{"formula": "TiCoRuGa", "sg": "F-43m", "xc": "r2SCAN", "shear modulus G [GPa]": 119, "elastic modulus [GPa]": 303}
{"formula": "CsSi9P3", "sg": "Pmmn", "xc": "HSE06", "computed minimum direct band gap [eV]": 0.91}
{"formula": "Ba2YCu2Si2", "sg": "R-3m", "xc": "r2SCAN+rVV10", "shear modulus G [GPa]": 13, "elastic modulus [GPa]": 35}
{"formula": "rocksalt scandium monoantimonide(100) surface", "xc": "r2SCAN+rVV10", "WF [eV]": 4.33}
{"formula": "Cs2PtTe2S(001) surface", "sg": "P-1", "xc": "r2SCAN+rVV10", "semilocal ionization energy [eV]": 3.14, "χ (semilocal DFT) [eV]": 2.01}
{"formula": "Li8Cd4InSn2SbTe16", "sg": "P-4m2", "xc": "HSE06", "computed band-gap energy [eV]": 0.68}
{"formula": "Zr9Al8C6", "sg": "P-3", "xc": "r2SCAN", "formation energy from the elements [eV/atom]": -0.62}
{"formula": "Ti6N7", "sg": "P-3m1", "xc": "r2SCAN+rVV10", "net spin moment [μB/atom]": 0.00}
{"formula": "TaNi5BiSe", "sg": "Cmmm", "xc": "r2SCAN+rVV10", "atomic volume [A^3/atom]": 15.7}
{"formula": "CeHf2N4", "sg": "Pnma", "xc": "r2SCAN", "shear modulus G [GPa]": 108, "elastic modulus [GPa]": 275}
{"formula": "Er3Zn4Si4", "sg": "Fmm2", "xc": "r2SCAN", "remark": "4f moments left out", "net spin moment [μB/atom]": 0.00}
{"formula": "ScGeH3CO3", "sg": "R-3", "xc": "r2SCAN+D4", "shear modulus G [GPa]": 18, "elastic modulus [GPa]": 44}
{"formula": "Cu2HgSnTe2Se2", "sg": "C2", "xc": "r2SCAN+rVV10", "ρ_calc [g/cc]": 6.63, "signed distance to the hull of all other phases (positive above) [meV atom⁻¹]": 23, "crystal binding energy relative to isolated atoms [eV/atom]": 3.09}
{"formula": "MnCu7", "sg": "Fm-3m", "xc": "r2SCAN", "atomic volume [A^3/atom]": 11.9}
{"formula": "Ta4RePt2", "sg": "P21/m", "xc": "r2SCAN", "bulk elastic modulus [GPa]": 257}
{"formula": "SrSi7N10", "sg": "Pc", "xc": "r2SCAN", "shear modulus G [GPa]": 104, "elastic modulus [GPa]": 257}